DFT results

When kesterite-type Ag2ZnGeS4 is calculated with AMSET without the carriers' screening of phonons (r2SCAN's bands fitted to HSE06's, with spin-orbit coupling), the p-type carrier mobility at 600 K computed with AMSET is 5 cm²/Vs, the peak thermoelectric power factor (PF) for holes calculated with AMSET at 600 K is 11.6 μW/(cm K²), the thermoelectric power from AMSET for 10¹⁹ holes/cm³ at 600 K is 528 μV/K, the peak p-type ZT at 600 K with an assumed lattice thermal conductivity is 0.50, the AMSET hole mobility along the second-best axis at 600 K is 5 cm²/Vs and the intrinsic hole–polar-phonon scattering rate at 600 K is 223.6 per ps.
When tetragonal Al2BiP (I-42d) is calculated with AMSET without the carriers' screening of phonons (r2SCAN's bands fitted to HSE06's, with spin-orbit coupling), the p-type carrier mobility at 600 K computed with AMSET is 59 cm²/Vs, the peak thermoelectric power factor (PF) for holes calculated with AMSET at 600 K is 27.1 μW/(cm K²), the thermoelectric power from AMSET for 10¹⁹ holes/cm³ at 600 K is 386 μV/K, the peak p-type ZT at 600 K with an assumed lattice thermal conductivity is 0.79, the AMSET hole mobility along the second-best axis at 600 K is 52 cm²/Vs and the intrinsic hole–polar-phonon scattering rate at 600 K is 37.5 per ps.
When monoclinic BaBi2O4 (C2/m) is calculated with AMSET without the carriers' screening of phonons (r2SCAN's bands fitted to HSE06's, with spin-orbit coupling), the p-type carrier mobility at 600 K computed with AMSET is 1 cm²/Vs, the peak thermoelectric power factor (PF) for holes calculated with AMSET at 600 K is 3.2 μW/(cm K²), the thermoelectric power from AMSET for 10¹⁹ holes/cm³ at 600 K is 552 μV/K, the peak p-type ZT at 600 K with an assumed lattice thermal conductivity is 0.18, the AMSET hole mobility along the second-best axis at 600 K is 0.0 cm²/Vs and the intrinsic hole–polar-phonon scattering rate at 600 K is 769.9 per ps.
We ran AMSET without the carriers' screening of phonons (r2SCAN's bands fitted to HSE06's, with spin-orbit coupling) on tetragonal MgHgS2 (P-4m2) and found that its p-type carrier mobility at 600 K computed with AMSET is 3 cm²/Vs, its peak thermoelectric power factor (PF) for holes calculated with AMSET at 600 K is 7.7 μW/(cm K²), its thermoelectric power from AMSET for 10¹⁹ holes/cm³ at 600 K is 488 μV/K, its peak p-type ZT at 600 K with an assumed lattice thermal conductivity is 0.33, its AMSET hole mobility along the second-best axis at 600 K is 4 cm²/Vs and its intrinsic hole–polar-phonon scattering rate at 600 K is 441.0 per ps.